According to AM05, TaW (Cmme) has a density of states within about 0.2 eV of the Fermi level of 0.677 states/eV per atom and a mean Fermi velocity of 5.978 10⁵ m/s.
According to HSE, LaSc3S4 (Pm-3m) (remark: without LO-TO splitting) has a highest zone-center phonon frequency of 386 cm-1.
At the r2SCAN+D3(BJ)-ATM level, BeCdO2 (I-42d) (at 12 GPa) shows a calculated band gap of 2.1 eV.
At the PET-MAD-S 1.6+D3(BJ) (machine-learned potential) level, GaAl2N3 (Imm2) (biaxially strained by -2% in the (001) plane) shows an energy relative to the unstrained cell of 8.152 meV/atom and a mean in-plane stress, positive in tension of -6.310 GPa.
According to EV93, Cu2GeS3 (Imm2) has a density of states within about 0.2 eV of the Fermi level of 0.065 states/eV per atom.
At the PET-OMat-S (machine-learned potential) level, Ti3Pt2Si (P4/mmm) shows a formation energy of -0.8 eV/atom.
At the HSE level, SrNiIn3 (Fmm2) shows a volume of 25 Å³/atom.
According to HSE, SrAlO3 (Pm-3m) (+4.5% shear strain between [110] and [001]) (remark: without LO-TO splitting) has a highest zone-center phonon frequency of 637 cm-1.
At the r²SCAN level, Ga4PAsSb2 (P3m1) (remark: without LO-TO splitting) shows a highest zone-center phonon frequency of 351 cm-1.
At the HSE level, VMoSi2Ge2 (Cm) shows a calculated band gap of 0.0 eV.
According to LDA, Ru has a lowest optical phonon at the zone centre (negative if imaginary) of 203.8 cm⁻¹.
According to r²SCAN, La3NOS2 (C2/m) ([100]–[010] shear strain: +2.25%) has a static dielectric constant of 18.
At the PET-OMat-S (machine-learned potential) level, TiZnSb (P4/nmm) shows a lowest optical phonon at the zone centre (negative if imaginary) of 60.93 cm⁻¹.
According to SOGGA, CdHgZn2Te4 (P-42m) has a formation energy of -0.3 eV/atom.
According to r²SCAN, La3ZnIn2 (P4/mmm) (biaxially strained by +0.75% in the (001) plane) (remark: without LO-TO splitting) has a highest zone-center phonon frequency of 113 cm-1.
At the r²SCAN level, GaCuOS (R-3m) shows a volume of 13 Å³/atom.